Calculated properties

compound & symmetry & system & theory & remark & substitution energy [eV] \\
\hline
Ca$_{4}$In$_{2}$N & I4$_{1}$/amd, No. 141 & C atom occupying a N lattice site, substituted fraction x = 1/4 & PET-OMAD-S (machine-learned potential) & - & 3.56 \\
CdHgZnS$_{3}$ & P3m1, No. 156 & Mn atom occupying a Zn lattice site, 1 in every 4, with +2% equibiaxial strain parallel to (0001) in the ordered crystal's frame & PBE & doubtful & 0.26 \\
ordered AlSe$_{0.5}$S$_{0.5}$ & P-6m2, No. 187 & P atom occupying a S lattice site, substituted fraction x = 1/8 & r²SCAN+D3(BJ) & doubtful: it includes the strain energy of another functional's geometry & 2.23 \\
ordered MoS$_{0.75}$Te$_{1.25}$ & Pm, No. 6 & As atom occupying a S lattice site (site 1 of 3), substituted fraction x = 1/6 & PET-MAD-S 1.6 (machine-learned potential) & doubtful: it includes the strain energy of another functional's geometry & 1.16 \\
ZrNbO$_{4}$ & P-4m2, No. 115 & In atom occupying a Zr lattice site, substituted fraction x = 1/4 & PET-OMat-S (machine-learned potential) & - & 4.30 \\
Al4Te2SeS & P3m1 & Sn substituting for Al (site 2 of 4), 1 in 16 & PBE+D3(BJ) & - & 1.25 \\
BaPtP & P2$_{1}$3, No. 198 & Rb atom occupying a Ba lattice site, substituted fraction x = 1/8 & MACE-MPA-0 (machine-learned potential) & - & 1.48 \\
Ga5P4As & Cm & Ge substituting for Ga (site 2 of 5), 1 in 15 & PET-MAD-S 1.6+D3(BJ) (machine-learned potential) & - & 1.11 \\
MgAl$_{3}$B$_{8}$ & P6/mmm, No. 191 & In atom occupying a Mg lattice site, substituted fraction x = 1/4 & PBE & - & 2.69 \\
SnSi3Ge4 & P1 & Bi substituting for Ge (site 1 of 4), 1 in 16 & vdW-DF-cx & doubtful: it includes the strain energy of another functional's geometry & 1.32 \\
tetragonal SrHfO3 & I4/mcm & Ba substituting for Sr, 1 in 8 & PBEsol & doubtful: it includes the strain energy of another functional's geometry & 0.21 \\
ZnSiN$_{2}$ & R3m, No. 160 & Al atom occupying a Si lattice site, substituted fraction x = 1/7 & LDA & doubtful: it includes the strain energy of another functional's geometry & -0.71 \\
SnSi$_{4}$C$_{3}$Ge$_{2}$ & Cm, No. 8 & P atom occupying a Ge lattice site (site 2 of 2), substituted fraction x = 1/6 & AM05 & doubtful: it includes the strain energy of another functional's geometry & -0.80 \\
WGeSi & Cm, No. 8 & Bi atom occupying a Si lattice site (next to 5 Ge and 5 W), substituted fraction x = 1/12 & r²SCAN+rVV10 & doubtful: it includes the strain energy of another functional's geometry & 3.75 \\
Hf4Al3 & Cmmm & Ga substituting for Al, 1 in 12 & PBEsol & - & -0.25 \\
AlN & Fm-3m, No. 225 & In atom occupying an Al lattice site, substituted fraction x = 1/27 & PW91 & doubtful: it includes the strain energy of another functional's geometry & 5.24 \\